Computed values

1. Fe9Zn2Cd in Cmmm, No. 65: rev-vdW-DF2 (remark: doubtful: it includes the strain energy of another functional's geometry) E_mix (ref. Fe3Zn and Fe3Cd, both P4/mmm) 36.93 meV/atom